Simulation summary

MgNi2Cu3 in P6/mmm
functional: r²SCAN
states at the Fermi level: 0.44 per eV per atom

Sr2Pd5Ag12 in R-3m
functional: r²SCAN
states at the Fermi level: 0.33 per eV per atom

Ca2AgIn5 in Cmcm
functional: r²SCAN
states at the Fermi level: 0.36 per eV per atom

HfPdAg in Cmcm
functional: r²SCAN
states at the Fermi level: 0.31 per eV per atom

Ti3WAl in C2/m
functional: r²SCAN
states at the Fermi level: 0.84 per eV per atom

La4SiSe2S in P2/m
functional: r2SCAN+rVV10
states at the Fermi level: 0.41 per eV per atom

Ca5PdGa2 in I4/mcm
functional: r²SCAN
states at the Fermi level: 0.65 per eV per atom

Sc11Mg9Pt4 in Cmmm
functional: r²SCAN
states at the Fermi level: 0.91 per eV per atom